Calculated properties

1. rhombohedral AlLaO3 (R-3c, No. 167), Ge on the La site, Δμ_Ge = 0 eV, Δμ_La = 0 eV, relative to the elemental phases: r²SCAN with HSE06 band edges (remark: not checked against measurements) ΔE_f(q = +1) with the Fermi energy at the VBM 6.44 eV, ΔE_f(q = 0) with the Fermi energy at the VBM 8.63 eV, ΔE_f(q = -1) with the Fermi energy at the VBM 10.47 eV, formation energy for E_F in the middle of the band gap 7.81 eV
2. monoclinic BiSbTe3 (P2/m, No. 10), Al interstitial, chemically ordered alloy, growth conditions giving the lowest formation energy, Δμ(Al) = -1.02 eV with respect to elemental Al: r²SCAN+rVV10 with HSE06 band edges (remark: an unsure finite-size correction; a lower state may be missing; not checked against measurements) ΔE_f(q = +3) with the Fermi energy at the VBM 0.23 eV, ΔE_f(q = +1) with the Fermi energy at the VBM 0.88 eV, formation energy for E_F in the middle of the band gap 1.14 eV